Computed values

crystal; system; functional; remark; result
the gas-phase dissociation Hf(OMe)4(OH2) → Hf(OMe)4 + H2O; -; B2GP-PLYP-D3(BJ)//ωB97X-D3(BJ); not checked against measurements; bond dissociation energy at 0 K 0.42 eV
amorphous Si₃N₄ surface with 4.3 NH₂ nm⁻² and 4.3 NH nm⁻²; "reaction [C5H7O2]* + Ru(EtCp)(dmpd) → dmpd* + [C5H7O2]Ru(EtCp) (Ru(EtCp)(dmpd) = (2,4-dimethylpentadienyl)(ethylcyclopentadienyl)ruthenium) at a full inhibitor layer of acetylacetone (enol) (bound by Hacac + NH2* → C5H7O2* + NH3; 3.4 per nm²), less one molecule per cell,, 1.16 nm² cell"; r2SCAN+rVV10; "not checked against measurements; from a constrained structure, not a true saddle; its edge-sharing tetrahedra may be unusually reactive; one patch of a glass that a learned potential made; the slab has a lower form"; transition-state energy (relative to the separated reactants) 6.27 eV